Calculated properties

an isolated pair of neutral Tc and W atoms, lowest electronic state found, spin-unrestricted; scalar-relativistic r2SCAN; net number of unpaired spins (1.2 Å apart): 1; net number of unpaired spins (1.3 Å apart): 1; net number of unpaired spins (1.4 Å apart): 1; net number of unpaired spins (1.5 Å apart): 1; net number of unpaired spins (1.6 Å apart): 1; net number of unpaired spins (1.8 Å apart): 1
two-atom system of uncharged K and Cu in free space, lowest electronic state found, unrestricted calculation; scalar-relativistic r2SCAN; net number of unpaired spins (1.1 Å apart): 0.00; net number of unpaired spins (1.2 Å apart): 0.00; net number of unpaired spins (1.3 Å apart): 0.00; net number of unpaired spins (1.4 Å apart): 0.00; net number of unpaired spins (1.5 Å apart): 0.00; net number of unpaired spins (1.6 Å apart): 0.00
two-atom system of uncharged Co and Au in free space, lowest electronic state found, unrestricted calculation; scalar-relativistic ωB97M-V (remark: unlike r2SCAN's); net number of unpaired spins (1.2 Å apart): 2
two-atom system of uncharged Mg and Al in free space, lowest electronic state found, unrestricted calculation; scalar-relativistic MP2 (remark: unlike r2SCAN's); net number of unpaired spins (2 Å apart): 1